DFT results

Formula, Symmetry, Case, Functional, Remark, Result
orthorhombic PuBr3, "Cmcm, no. 63", "isolated sheet, 1L nanosheet", rVV10, -, cleaving energy 0.31 J m⁻²
rhombohedral Hf3Ti2C3N2, "R3m, no. 160", "neutral hydrogen interstitial defect (H_i), calculated in a cell of 40 atoms", BEEF-vdW, -, N(E) within ~0.4 eV of E_F 0.267 states/eV per atom
rhombohedral In2Zn2O5, "R3m, no. 160", -, N12, doubtful: it includes the strain energy of another functional's geometry, E_form -1.46 eV/atom
monoclinic Mo3TaSe6Te2, "Cm, no. 8", "neutral tellurium vacancy (V_Te) (next to 1 Mo and 2 Ta), calculated in a cell of 24 atoms", r2SCAN+rVV10, "doubtful: the average over energy may be far from the value at the Fermi level itself, and can even change the other way", N(E) within ~0.4 eV of E_F 0.173 states/eV per atom
orthorhombic HgSe, "Pnma, no. 62", "isolated sheet, 1L nanosheet", HSE06+D3, -, cleaving energy 0.33 J m⁻²
monoclinic Ga8Ge, "C2/m, no. 12", -, BEEF-vdW, -, N(E) within ~0.4 eV of E_F 0.402 states/eV per atom
Sn4BiTe5, I4/m, "(110) surface, 21.1 Å film", LDA, doubtful: it includes the strain energy of another functional's geometry, E_surf 0.42 J m⁻²
Sr2AgPdNi8, P-6m2, -, WC, -, N(E) within ~0.4 eV of E_F 1.200 states/eV per atom; spin polarization near E_F -48.46 %; maximum local spin moment 0.562 Bohr magnetons
Cu3N, Pm-3m, "Mn substituting for Cu, 1 in 24", PBEsol, "doubtful: the moment doesn't fit the electron count, so bands are partly filled on this k-mesh", net magnetic moment of the simulation cell (spin only) 4.519 Bohr magnetons; maximum local spin moment 3.254 Bohr magnetons
tetragonal MoTaO4(110) slab, "I41md, no. 109", film thickness 4.9 Å, r²SCAN, -, E_vac − E_F 5.45 eV
SrRu2O6, P-31m, "Ir substituting for Ru, 1 in 6", HSE06, -, theoretical energy gap between occupied and unoccupied states 1.823 eV; net magnetic moment of the simulation cell (spin only) 1 Bohr magnetons; maximum local spin moment 1.743 Bohr magnetons
hexagonal GaAgV4C2, "P-6m2, no. 187", -, HSE06, doubtful: it includes the strain energy of another functional's geometry, E_form -0.47 eV/atom